First-principles data

compound	symmetry	functional	remark	highest optical phonon frequency at Γ [cm-1]
trigonal In2Au2Sn	#164	MACE-MPA-0 (machine-learned potential)	without LO-TO splitting	121
Sc5AlN6	Cmmm	PET-OMAD-S (machine-learned potential)	without LO-TO splitting	648
monoclinic Y3FeAg	#11	PBEsol	without LO-TO splitting	313
monoclinic Ba2Ti3Se8	#12	MACE-MPA-0 (machine-learned potential)	without LO-TO splitting	231
trigonal V3Mo2Cr4	#164	PBEsol	without LO-TO splitting	310
Y5Sc4Rh4	I4/m	PET-MAD-S 1.6 (machine-learned potential)	without LO-TO splitting	248
Mn2Co3Si	Cmmm	PET-OMat-S (machine-learned potential)	without LO-TO splitting	353
hexagonal SrAuP	#187	PBEsol	without LO-TO splitting	238
monoclinic Rh2Pt5	#12	PET-OMat-S (machine-learned potential)	without LO-TO splitting	190
tetragonal AgCu2Al4	#107	EAM (force field)	without LO-TO splitting	281
orthorhombic MgHg2Zn2Te5	#44	PBEsol	without LO-TO splitting	278
monoclinic Sc6Te3SeS2	#12	PBEsol	without LO-TO splitting	357
tetragonal Ru2IrCuAl2	#123	PET-MAD-S 1.6 (machine-learned potential)	without LO-TO splitting	387
hexagonal SrPdP	#187	SevenNet-0 (machine-learned potential)	without LO-TO splitting	198
monoclinic K2CaBr4	#12	PET-OMat-S (machine-learned potential)	without LO-TO splitting	199
orthorhombic Hf3Pd2NiGaAl2	#38	PET-OMat-S (machine-learned potential)	without LO-TO splitting	293
ZrTa2NbN4	P4mm	PBEsol	without LO-TO splitting	590
tetragonal Co4Pt	#87	PBEsol	without LO-TO splitting	253
trigonal CsCaSbCl6	#149	PBEsol	without LO-TO splitting	257
CoNi5	P-6m2	r²SCAN	without LO-TO splitting	304
tetragonal Mn3Co7	#123	PET-OMat-S (machine-learned potential)	not the ground state; without LO-TO splitting	255
tetragonal ZrTiSn	#139	PBEsol	without LO-TO splitting	281
tetragonal Na2MgSnSe4	#82	PBEsol	without LO-TO splitting	300
tetragonal Ba5CaMg4	#123	PBEsol	without LO-TO splitting	160